Computed values

rocksalt BaSe was studied in PBE, where its static relative permittivity equals 14.1. In the lab, BaSe (Fm-3m) shows a static permittivity of 10.7. HfSiC2 (R3m) was studied in r2SCAN, where its static relative permittivity equals 15.3. CsAlO2 (Fd-3m) was studied in PBEsol, where its static relative permittivity equals 14.7. Within PBEsol, rutile MgF2 (P42/mnm) (-3.6% biaxial strain in the (001) plane, other dimensions held) is found to have a static relative permittivity of 5.1. When unstrained MgF2 (P42/mnm) is measured, the static permittivity is 5.1 (ceramic, hot-pressed). Within PBEsol, CuGaW2O8 (P2) (remark: doubtful) is found to have a static relative permittivity of 23.7. Within PBE+D3(BJ), 2H-SnS2 (P-3m1) (-0.8% biaxial strain in the (0001) plane) is found to have a static relative permittivity of 15.0. As measured, unstrained SnS2 (P-3m1) has a static permittivity of 17.8 (in the basal plane, infrared reflectivity). Within PBE, sulvanite-type Cu3TaS4 (P-43m) is found to have a static relative permittivity of 6.3. Within PBEsol, vacancy-ordered double perovskite Cs2TeCl6 (biaxially strained by +1% in the (001) plane) is found to have a static relative permittivity of 7.7.